DFT results

Co₄SiGe (space group Pmn2₁, no. 31) by r²SCAN (remark: doubtful) -> formation energy referenced to the Pnma phases of Co₂Si and Co₂Ge 9.778 meV atom⁻¹
Co₈SiGe₃ (space group Pm, no. 6) by SevenNet-l3i5 (machine-learned potential) -> formation energy referenced to the Pnma phases of Co₂Si and Co₂Ge 4.764 meV atom⁻¹